## KAgCl3 (C2/c), neutral Cl vacancy (2-fold site), 30-atom cell
DFT-r2SCAN results
largest spin moment on one atom: 0.223 μB

## SrScPt2Ga2 (P-3m1, #164), (11-20) slab, 8.8 Å thick
N12 results
density of states within about 0.2 eV of the Fermi level: 0.688 states/eV per atom